First-principles data

MgCdCo2O4 in Pm was studied in DFT-r2SCAN (remark: not the ground state), where its average distance from the Co site to its 4 nearest neighbors equals 1.981 angstrom.